Calculated properties

DFT-PBEsol run on AgMgCuSe2 (No. 13) (remark: without LO-TO splitting) finished: ω_max(Γ) = 318 cm^-1
DD-r²SCANH run on Al2PAsO8 (No. 65), applied [001]–[100] shear of +2.4% finished: theoretical minimum direct band gap = 5.728 eV
DFT-HSE06 run on NbRh3In2 (No. 123) finished: incompressibility = 189 GPa
rVV10 run on Y2ZrN2 (R-3m) finished: ΔEf = -1.4 eV per atom